DFT results

Q: What does B3LYP-D4/C-PCM give for the third transition state of the Si-Ge bond rupture mechanism in the wet etching of SiGe by aqueous HF₂⁻ (cluster model SiH(GeH₃)(OH)-GeH₃) (3 further explicit waters, etchant at 1 mol/L, associative path; at this point: Si-F forms)?
A: The Si-Ge distance (bond to the leaving group) is 6.132 Å, the magnitude of the imaginary frequency is 135 cm-1, the Si-F distance (forming bond) is 2.462 Å and the angle between the forming bond and the bond to the leaving group is 78 degrees.

Task: estimate the B3LYP-D4/C-PCM result for the first transition state in the aqueous oxidation of the Si-Ge bond of SiHF2-GeH3 (a cluster model of SiGe) by peracetic acid (3 further explicit waters, etchant at 1 mol/L, multistep oxidation; at this point: Si-O forms and H transfer).
Answer: Si-Ge distance (bond to the leaving group) 2.390 Å, magnitude of the imaginary frequency 432 cm-1, Si-O distance (forming bond) 2.067 Å and angle between the forming bond and the bond to the leaving group 89 degrees